First-principles data

- chalcopyrite lithium gallium telluride: Boltzmann equation in r2SCAN wave-like tunneling fraction of the lattice thermal conductivity at 300 K from the Boltzmann transport equation with r2SCAN 1.00 %, anisotropy factor κ_lat(max)/κ_lat(min) at T = 300 K from the BTE with the r2SCAN meta-GGA 1.41, minimum over directions of the lattice thermal conductivity κ_l at 300 K from r2SCAN Boltzmann transport 5.75 W/(m·K), average relative linewidth ⟨Γ/ω⟩ at 300 K from the r2SCAN phonon Boltzmann equation 1.10 %, average lattice thermal conductivity at 300 K (r2SCAN) 6.5 W/(m·K)